Computed values

hexagonal YHf3N4 (P63/mmc), interstitial F atom (F_i) by GGA-PBEsol → binding energy of one added F atom 1.73 eV, volume that one added F atom takes up 10.2 Å³, change of the cell's net moment with one F atom added 0.00 μB
cubic Pt7Au (Fm-3m), interstitial F atom (F_i) by r²SCAN → binding energy of one added F atom -1.83 eV, volume that one added F atom takes up 17.4 Å³, change of the cell's net moment with one F atom added 0.00 μB
orthorhombic Sc5Ni4Si6 (Immm), interstitial F atom (F_i) by r²SCAN → binding energy of one added F atom 3.02 eV, volume that one added F atom takes up 9.9 Å³, change of the cell's net moment with one F atom added 0.00 μB
hexagonal Pd7B3 (P63mc), interstitial F atom (F_i) by r²SCAN (remark: with the framework broken) → binding energy of one added F atom 0.32 eV
Zr2InN (P63/mmc), interstitial F by r²SCAN → binding energy of one added F atom 2.67 eV, volume that one added F atom takes up 8.4 Å³, change of the cell's net moment with one F atom added 0.00 μB
rhombohedral ordered MgTe0.5Se0.5 (R3m), interstitial F atom (F_i) by r2SCAN+rVV10 (remark: may include the filling of a band) → binding energy of one added F atom 3.38 eV
triclinic Hf11N12 (P-1), interstitial F atom (F_i) by r²SCAN → binding energy of one added F atom 1.68 eV, volume that one added F atom takes up 7.0 Å³, change of the cell's net moment with one F atom added 0.00 μB
orthorhombic Co7Ge (Pmm2), interstitial F atom (F_i) by r²SCAN → binding energy of one added F atom -0.45 eV, volume that one added F atom takes up 16.2 Å³, change of the cell's net moment with one F atom added 0.91 μB
hcp Co (P63/mmc), interstitial F atom (F_i) by r²SCAN → binding energy of one added F atom -0.62 eV, volume that one added F atom takes up 18.1 Å³, change of the cell's net moment with one F atom added 2.88 μB
Hf5N2 (C2/c), interstitial F by r²SCAN → binding energy of one added F atom 3.46 eV, volume that one added F atom takes up 3.2 Å³, change of the cell's net moment with one F atom added 0.00 μB
hexagonal IrZn15 (P-6m2), interstitial F atom (F_i) by r²SCAN → binding energy of one added F atom 2.04 eV, volume that one added F atom takes up 15.7 Å³, change of the cell's net moment with one F atom added 0.00 μB
monoclinic Ca2Zr3O8 (C2/m), interstitial F atom (F_i) by SCAN → binding energy of one added F atom 0.99 eV, volume that one added F atom takes up 5.9 Å³, change of the cell's net moment with one F atom added 1 μB
cubic Fe2Pd (Fd-3m), interstitial F atom (F_i) by r²SCAN (remark: sensitive to the k-mesh) → binding energy of one added F atom -0.06 eV
α-Sr2V2O7 (P-1), interstitial F atom (F_i) by r²SCAN → binding energy of one added F atom 0.80 eV, volume that one added F atom takes up 12.1 Å³, change of the cell's net moment with one F atom added 1 μB
monoclinic Hf4Co2Cd5 (P2/m), interstitial F atom (F_i) by r²SCAN → binding energy of one added F atom 3.58 eV, volume that one added F atom takes up 12.0 Å³, change of the cell's net moment with one F atom added 0.00 μB
trigonal Pt2Ga2Al (P-3m1), interstitial F atom (F_i) by r²SCAN → binding energy of one added F atom 2.32 eV, volume that one added F atom takes up 6.4 Å³, change of the cell's net moment with one F atom added 0.00 μB